DFT results

NaFeP (space group P4/nmm), 4.5 GPa by r²SCAN → volume change -5.978 %
Na₂AgTlF₆ (space group R3), 2.5 GPa by HSE → volume change -5.540 %
Nb4Ta3Mo2 (space group P-3m1), at 6 GPa by r²SCAN → volume change -2.763 %
ZrSnSe₂S₂ (space group P4̄), 3 GPa by r²SCAN → volume change -14.09 %
Na₃Ba₃As₂Bi (space group P6̄2m), 3 GPa by HSE → volume change -8.045 %
LaMnSbO₆ (space group P312), 6 GPa by GGA-PBEsol → volume change -3.740 %
NbW₃SSe₇ (space group P3m1), 4.5 GPa by r²SCAN+D3(BJ) → volume change -7.016 %
Mn₃Ga (space group P6₃/mmc), 4 GPa by GGA-PBEsol (remark: not the ground state) → volume change -1.809 %
sodium lanthanum titanate (space group P4/mmm), 10 GPa by r²SCAN → volume change -4.534 %
Cr₂MoSe₄Te₂ (space group P3m1), 3 GPa by r²SCAN+rVV10 (remark: not the ground state; doubtful) → volume change -6.167 %
monoclinic benzene (C6H6) (space group P21/c), at 1.5 GPa by HSE06+D3 (remark: doubtful: two programs disagree under rVV10) → volume change -11.18 %
In₆GaP₂Sb₅ (space group R3m), 6 GPa by r²SCAN → volume change -9.450 %
In3Ga4Sb3As4 (space group R3m), at 4.5 GPa by r²SCAN → volume change -6.643 %
ordered CaSrSi₀.₅Ge₀.₅ (space group P4̄m2), 3 GPa by HSE → volume change -7.335 %
CuRh5Al9 (space group R3), at 3 GPa by r²SCAN → volume change -1.893 %
Cs₂NiTeO₆ (space group P3̄m1), 4 GPa by HSE → volume change -10.03 %